First-principles data

Compound, Case, Functional, Remark, Bader charge on Hf in the ground state [e]
2×1-reconstructed Si(100) slab with both atoms of every dimer singly Cl-terminated, "Hf atom (in F4Hf; bonded to 4 F, and to Cl of the surface) of reacted HfF4 (turned into ClF4Hf (with Cl from the slab, on Si)), coverage 0.85 per nm²", r²SCAN on r²SCAN+rVV10 geometries, other products may be lower, 2.63